First-principles data

At the PBEsol level, LiTiPd6 [Fm-3m] shows an electrical resistivity of a square nanowire 8 nm wide at 300 K of 30.3 μΩ cm.

According to PBEsol, Ni7Zn2Ga3 [Fmmm] has an electrical resistivity of a square nanowire 8 nm wide at 300 K of 13.5 μΩ cm.

At the PBEsol level, ZnTi3N2 [P63/mmc] shows an electrical resistivity of a square nanowire 8 nm wide at 300 K of 67.6 μΩ cm.

At the PBEsol level, Sc2AsTe [P63/mmc] shows an electrical resistivity of a square nanowire 8 nm wide at 300 K of 28.7 μΩ cm.

According to PBEsol, BaPdGe [P213] has an electrical resistivity of a square nanowire 8 nm wide at 300 K of 103.4 μΩ cm.

At the PBEsol level, BaMg2Sn2 [P4/nmm] shows an electrical resistivity of a square nanowire 8 nm wide at 300 K of 66.1 μΩ cm.

According to PBEsol, MgTi4N5 [Immm] has an electrical resistivity of a square nanowire 8 nm wide at 300 K of 25.3 μΩ cm.

At the PBEsol level, Ti2CuSi4 [Cmcm] shows an electrical resistivity of a square nanowire 8 nm wide at 300 K of 43.6 μΩ cm.

At the PBEsol level, LiEr6S8 [Fm-3m] shows an electrical resistivity of a square nanowire 8 nm wide at 300 K of 33.3 μΩ cm.

At the PBEsol level, ZrTa2C3 [P-3m1] shows an electrical resistivity of a square nanowire 8 nm wide at 300 K of 30.5 μΩ cm.

At the PBEsol level, Sr2PtAs2 [C2/m] shows an electrical resistivity of a square nanowire 8 nm wide at 300 K of 46.1 μΩ cm.

According to PBEsol, Zr2CBi [P63/mmc] has an electrical resistivity of a square nanowire 8 nm wide at 300 K of 21.7 μΩ cm.

According to PBEsol, Tb2Ni3Si5 [Ibam] has an electrical resistivity of a square nanowire 8 nm wide at 300 K of 38.4 μΩ cm.

According to PBEsol, TaNbC2 [R-3m] has an electrical resistivity of a square nanowire 8 nm wide at 300 K of 26.4 μΩ cm.

According to PBEsol, Pd5Se2 [C2/c] has an electrical resistivity of a square nanowire 8 nm wide at 300 K of 112.9 μΩ cm.

According to PBEsol, L12 Ni3Ge [Pm-3m] has an electrical resistivity of a square nanowire 8 nm wide at 300 K of 68.4 μΩ cm.

According to PBEsol, ScTi2N3 [C2/m] has an electrical resistivity of a square nanowire 8 nm wide at 300 K of 29.8 μΩ cm.

At the PBEsol level, Ni4Zn3Si [P4/mmm] shows an electrical resistivity of a square nanowire 8 nm wide at 300 K of 22.2 μΩ cm.

According to PBEsol, PrRu3B2 [P6/mmm] has an electrical resistivity of a square nanowire 8 nm wide at 300 K of 28.1 μΩ cm.

According to PBEsol, Ba2Bi3 [Immm] has an electrical resistivity of a square nanowire 8 nm wide at 300 K of 45.6 μΩ cm.

At the PBEsol level, Sc3SnB [Pm-3m] shows an electrical resistivity of a square nanowire 8 nm wide at 300 K of 118.4 μΩ cm.

According to PBEsol, Sc3PbS [Cmcm] has an electrical resistivity of a square nanowire 8 nm wide at 300 K of 44.9 μΩ cm.

According to PBEsol, rock-salt ScS [Fm-3m] has an electrical resistivity of a square nanowire 8 nm wide at 300 K of 31.0 μΩ cm.

According to PBEsol, LaCdGa [C2/m] has an electrical resistivity of a square nanowire 8 nm wide at 300 K of 77.5 μΩ cm.